Simulation summary

formula & case & method & remark & result \\
\hline
amorphous InGaZnO4 generated with a cooling rate of 3 K/ps & O atom (bonded to 3 Ga; 2.55 Å from the defect) at interstitial H (charge -1; as H on metal; nearest metals In at 1.8 Å, Ga at 2.1 Å, Ga at 2.6 Å, Ga at 2.8 Å and Ga at 2.8 Å) & HSE06 on r²SCAN geometries & such values missed their lab check; a learned potential made the glass; usually not the lowest form at this charge; includes a lasting rearrangement of the glass & ¹⁷O quadrupole coupling C_Q (eQV_zz/h) 5.72 MHz \\
Si vacancy near the interface of HfO2/SiO2 on Si0.75Ge0.25(001) strained to Si & 7.3 Å into the Si0.75Ge0.25 from interface 1, the upper (001) face of Si0.75Ge0.25 against SiO2, at a site bonded to 2 Ge + 2 Si & HSE06 & one site in one model & total spin magnetic moment (q = -2) 0.00 μB; smallest Si-Ge spacing across the vacancy for defect charge -2 2.77 Å \\
gaseous SnFCl⁺ & doublet, cation of: chlorofluorotin & ωB97X-D3(BJ) & - & mode 1 harmonic frequency (3 modes sorted low to high) 119 1/cm; mode 2 harmonic frequency (3 modes sorted low to high) 385 1/cm; mode 3 harmonic frequency (3 modes sorted low to high) 676 1/cm \\
gas-phase oxidative addition of SiH2Cl2 to Rh(acac) to give Rh(SiH2Cl)(acac)Cl & acac: acetylacetonate & ωB97X-D3(BJ) & - & Hirshfeld (stockholder) charge of rhodium in the product 0.31 e \\